Calculated properties

DFT-PBE run on AgCuF8 (silver copper fluoride) (C2/m) finished: largest atomic moment = 0.08 μB, magnetisation = 0.03 T, size of the spin polarisation at Fermi level = 64 %, lead of parallel spins over the best other order = 10 meV per magnetic atom
r2SCAN+U run on Tl2CdCoF6 (thallium cadmium cobalt fluoride) (P4/mmm) finished: formation energy = -2.24 eV per atom
r2SCAN+rVV10 run on InTaS3I (P21/m) finished: density = 5.74 g/cm³, energy above competing phases = 118 meV/atom, cohesive energy = 4.45 eV/atom, states at Fermi level = 0.31 per eV per atom
DFT (r2SCAN) run on intermetallic Au2Ga3 (P63/mmc) finished: magnetic moment = 0.00 μB per atom
DFT (r2SCAN) run on intermetallic KCaGa2Sn2 (P63/mmc) finished: density = 4.36 g/cm³, energy above competing phases = -7 meV/atom, cohesive energy = 2.98 eV/atom, states at Fermi level = 0.20 per eV per atom
DFT (r2SCAN) run on Li7B2 (lithium boride) (P-6m2) finished: computed band gap = 0.00 eV
r2SCAN0 run on Rb2MgBeF6 (rubidium magnesium beryllium fluoride) (Fm-3m) finished: computed band gap = 11.39 eV
DFT (r2SCAN) run on LiCu3Si (lithium copper silicide) (Cmcm) finished: magnetic moment = 0.00 μB per atom